Simulation summary

crystal & space group & case & functional & isotropic aggregate VP [km s⁻¹] & transverse sound velocity vt of the polycrystalline aggregate [km s⁻¹] & Debye temperature from elastic constants [K] \\
\hline
palladium selenide Pd₃Se₄ & Fd-3m, No. 227 & fixed Mn₃Se₄ cell & PET-OMat-S (machine-learned potential) & 3.740 & 1.710 & 204.1 \\
Ba2WAlO6 & Fm-3m & - & PET-MAD-S 1.6 (machine-learned potential) & 6.402 & 3.685 & 526.4 \\